Calculated properties

We ran LDA on Zr4CS [P2/m] and found that its calculated band gap is 0.00 eV.